r²SCAN ΔSCF on r²SCAN+rVV10 geometries predicts that a surface Hf atom (bonded to 4 F and 4 O; 2.2 Å below the adsorbate-free surface's top heavy atom) beside intact adsorbed ZnEt2 on fluorinated (1̄11) face of monoclinic-phase HfO₂ carrying 18.3 fluorine atoms per square nanometer (adsorption density 0.76 nm⁻²) (remark: its lab check passed, but had no case like this; the surface is metastable, as it has a lower form; a bond of the surface opens; less sure for a transition metal in a compound) has an initial-state part of the Hf 4f7/2 shift (relative to the substrate's own line) of 0.67 eV.